## (CH3)2NNH2 on the (111) surface of platinum
r2SCAN+rVV10//rev-vdW-DF2 results
remark: the same calculation in rev-vdW-DF2 missed its lab check
surface binding energy of the adsorbate, Eb (negative if bound): -1.99 eV
formation energy referenced to gas-phase CH4, NH3 and H2: 1.76 eV

## amorphous In-Zn-O with In:Zn = 2:1, In atom (neighbours O at 2.10, 2.13, 2.16, 2.16, 2.22 and 2.54 Å; nearest metal In at 3.13 Å; 2.95 Å from the defect) at interstitial H (charge +1; as a hydroxyl; nearest metals In at 2.6 Å, Zn at 2.6 Å, In at 2.7 Å, In at 2.7 Å and In at 3.0 Å)
HSE06 ΔSCF on r2SCAN geometries results
remark: not checked against measurements; a learned potential made the glass; includes a lasting rearrangement of the glass; without the cell's charged background, about 0.2 eV higher per unit of positive charge
ΔEB(In 3d) with respect to the pristine-film In average: -0.02 eV